Simulation summary

| Compound | System | Theory | Remark | Result |
|---|---|---|---|---|
| Ge-Si bond oxidation by HO2⁻(aq) (Ge(OSiH3)(SiH3)2-SiH3 cluster, model for SiGe under native oxide) | 3 additional explicit water molecules, 1 M etchant, stepwise oxidation | PBE0-D3(BJ)/SMD//B3LYP-D4 | this method missed its lab check; ωB97M-V's barriers for Ge and SiGe are far above those from measured etch rates | ΔG‡ at 25 °C (maximum rise in G from the reactants or any prior minimum) 25.7 kJ mol⁻¹; log₁₀(k_TST/s⁻¹) per bond (25 °C, [etchant] = 1 M) 8.3 |
| Si-O bond breaking (Hf silicate cluster: Si(OH)3-OHf(OH)3, etching species: OH⁻, solvent: water) | plus 3 explicit H2O, etchant conc. 1 M, proceeding associatively on a path other than the lowest found | r²SCAN-D4/SMD//B3LYP-D4 | this method missed its lab check; the metal has fewer neighbors than in many solids, so may react far more easily than its film; the metal may hold too few waters; forms with a further bridge, which can be much lower, were left out | ΔG‡ at 25 °C (maximum rise in G from the reactants or any prior minimum) 76.5 kJ mol⁻¹ |
| aqueous HF + HCl etch step that breaks the Si-O bond of the SiO2 model cluster Si(OSiH3)2(OH)-OSiH3 | associative mechanism, 3 additional explicit waters, preformed etchant complex at 1 mol/L | ωB97M-V/SMD//B3LYP-D4 | this method missed its lab check | ΔG‡ at 25 °C (maximum rise in G from the reactants or any prior minimum) 62.7 kJ mol⁻¹; log₁₀(k_TST/s⁻¹) per bond (25 °C, [preassociated etchant] = 1 M) 1.8 |
| aqueous cleavage of the Si-O bond of Si(OH)2-O in the ring Si(OH)2O(SiH2O) (a cluster model of strained SiO2) by water (helped by H3PO4) | 3 extra explicit H2O, [etchant] = 1 M, associative pathway | PBE0-D3(BJ)/SMD//B3LYP-D4 | this method missed its lab check | ΔG‡ at 25 °C (maximum rise in G from the reactants or any prior minimum) 34.5 kJ mol⁻¹; log₁₀(k_TST/s⁻¹) per bond (25 °C, [etchant] = 1 M) 6.8 |
| OH⁻-mediated Ga–As bond scission in the GaAs model cluster Ga(OH)2(H2O)-AsH2 in water | hydrolytic pathway, 1 M etchant, 3 added explicit waters | DLPNO-CCSD(T)/CBS//B3LYP-D4 plus ωB97M-V/SMD solvation | this method missed its lab check; the metal has fewer neighbors than in many solids, so may react far more easily than its film; the metal may hold too few waters; ωB97M-V's barriers on metals are below measured ones | ΔG‡ at 25 °C (maximum rise in G from the reactants or any prior minimum) 88.5 kJ mol⁻¹; log₁₀(k_TST/s⁻¹) per bond (25 °C, [etchant] = 1 M) -2.7 |
| Si–N bond cleavage by aqueous OH⁻ in the silicon nitride cluster model SiH(OH)2-NHSiH3 | 3 extra explicit H2O, [etchant] = 1 M, associative pathway | DLPNO-CCSD(T)/CBS//B3LYP-D4 plus ωB97M-V/SMD solvation | this method missed its lab check; ωB97M-V's Si-N barriers are far below those from measured etch rates | ΔG‡ at 25 °C (maximum rise in G from the reactants or any prior minimum) 52.8 kJ mol⁻¹; log₁₀(k_TST/s⁻¹) per bond (25 °C, [etchant] = 1 M) 3.5 |
| hydrolytic cleavage of the silicon–oxygen bond of the SiO2 model compound Si(OH)3-OSiH3 by H3O⁺ in aqueous acid | plus 3 explicit H2O, etchant conc. 1 M, proceeding associatively on a path other than the lowest found | ωB97M-V/SMD//B3LYP-D4 | this method missed its lab check; probably too high, as the hydronium must stay beside the bond | ΔG‡ at 25 °C (maximum rise in G from the reactants or any prior minimum) 90.7 kJ mol⁻¹ |
| reaction of SiH(NH2)2-NHSiH3 (H-rich nitride or polysilazane model cluster) with liquid water to break the Si–N bond with the aid of H3PO4 | 3 extra explicit H2O, [etchant] = 1 M, associative pathway | ωB97M-V/SMD//B3LYP-D4 | this method missed its lab check; probably overstates the barrier, as another protonated group would leave first; ωB97M-V's Si-N barriers are far below those from measured etch rates | ΔG‡ at 25 °C (maximum rise in G from the reactants or any prior on- or off-path minimum) 68.8 kJ mol⁻¹; log₁₀(k_TST/s⁻¹) per bond (25 °C, [etchant] = 1 M) 0.7 |